Computed values

Compound & Space group & Case & Theory & Remark & Result \\
\hline
MgGa2SnN4 & Pm & neutral Mg vacancy, 32-atom cell, from the pure elements & r²SCAN & - & E$_{form}$ 6.73 eV \\
Bi$_2$Sb$_2$S$_3$Te$_3$ & - & Zr$_{Bi}$ in a sheet, site fraction 1/4 & HSE06 & doubtful & WF 4.29 eV \\
SnZn$_2$SeS$_3$ & No. 8 & - & HSE06 & - & median energy of optical transitions 6.893 eV; energy of mixing ΔE$_{mix}$ (reference states: Zn$_2$SnSe$_4$ and Zn$_2$SnS$_4$, both in space group P$\bar{4}$2m) 2.712 meV atom⁻¹ \\
Ta$_4$B$_7$P & No. 25 & dopant pair: middle & HISS & doubtful: it includes the strain energy of another functional's geometry & defect–defect interaction energy (negative if attractive) -1.077 eV \\
NbMoWC$_3$ & No. 6 & - & PBEsol & doubtful: it relaxed to a cell whose proportions differ from the given one's by over 8% & V/N 10.6 Å³ per atom \\
CuSr$_2$Ba & No. 166 & (11$\bar{2}$0) facet, 10.9-Å-thick slab & MS1 & - & WF 2.43 eV \\
SnHfS$_4$ & No. 74 & - & r²SCAN & - & V/N 23.5 Å³ per atom \\
Al$_2$Ga$_3$Sc$_3$N$_8$ & No. 35 & neutral Vac$_{Ga}$ (site 2 of 2), calculated in a cell of 32 atoms & LDA & doubtful: the moment doesn't fit the electron count, so bands are partly filled on this k-mesh & total spin moment per cell 1.422 μB; maximum atom-resolved spin moment 0.487 μB \\
ZnCo$_2$Sc$_2$ & No. 71 & - & PET-OMat-S (machine-learned potential) & - & ΔE$_f$ -0.36 eV atom⁻¹ \\
NaKRb$_4$Sb$_2$ & No. 187 & Sn$_{Sb}$ (next to 3 K and 8 Rb), site fraction 1/8 & WC & doubtful: the moment doesn't fit the electron count, so bands are partly filled on this k-mesh & total spin moment per cell 1.25 μB; maximum atom-resolved spin moment 0.663 μB \\
Ga$_2$Al$_2$NPAs$_2$ & No. 5 & - & r²SCAN & - & ΔE$_f$ -0.57 eV atom⁻¹ \\
CuIrMg$_3$ & No. 63 & - & r²SCAN & - & cell length a 4.457 Å; lattice constant b 16.38 Å; cell parameter along the c axis 4.447 Å; crystallographic density D$_x$ 6.726 g/cc; mean NN distance 2.647 Å; minimum distance between any two atoms 2.633 Å \\
Sb$_3$AsTe$_3$ & No. 6 & - & PET-OMAD-S (machine-learned potential) & doubtful: it includes the strain energy of another functional's geometry & ΔE$_f$ -0.05 eV atom⁻¹ \\
Cr$_5$KSe$_8$ & No. 12 & - & r²SCAN & - & cell length a 18.96 Å; lattice constant b 3.678 Å; cell parameter along the c axis 9.100 Å \\
Pt$_5$Rh$_4$ & - & slab model of the (110) surface, ~12 Å thick ({100} of the parent cubic lattice), outermost Pt replaced by Ir & HSE06 & - & WF 5.69 eV \\
WZnO$_4$ & No. 13 & H$_{O}$ (3-fold site), site fraction 1/16 & HSE06 & - & calculated width of the largest electronic gap close to E$_F$ 2.902 eV; calculated E$_{LUMO}$ − E$_{HOMO}$ 1.426 eV; total spin moment per cell 1 μB; maximum atom-resolved spin moment 0.415 μB \\
rock-salt NbC & No. 225 & P$_{C}$, site fraction 1/27 & HSE06 & - & DOS near E$_F$ (about ±0.4 eV) 0.301 states/eV per atom \\
Ga$_2$CuPtCa & No. 119 & (100) facet, 8.2-Å-thick slab & r2SCAN+SOC & - & WF 3.71 eV \\
double perovskite Cs2NaFeCl6 & Fm-3m & neutral Cl vacancy, 30-atom cell & r²SCAN & - & largest displacement of a host atom 0.326 Å \\
CaBiBS4 & C2/m & sheet, 2 layers & LDA & - & hole effective mass m$_h$* harmonically averaged over directions 0.519 m₀ \\
ScCr2Ga4 & I4/mmm & - & PBEsol & - & V/N 14.3 Å³ per atom \\
CrWV$_3$ & No. 12 & - & r²SCAN & - & DOS near E$_F$ (about ±0.2 eV) 1.016 states/eV per atom \\
AlTa$_3$ & No. 223 & Nb$_{Ta}$, site fraction 1/24 & SCAN+rVV10 & doubtful: it includes the strain energy of another functional's geometry & substitution energy -0.10 eV \\
Nb3GaN & Cmcm & - & r2SCAN-L & - & calculated bandgap energy 0.00 eV \\